DFT results

crystal & symmetry & case & method & out-of-plane strain normal to (001) [%] \\
\hline
intermetallic Fe$_5$Co$_3$Pt$_2$ & P4/mmm & (001) plane strained biaxially by -1% & DFT (PBEsol) & 1.393 \\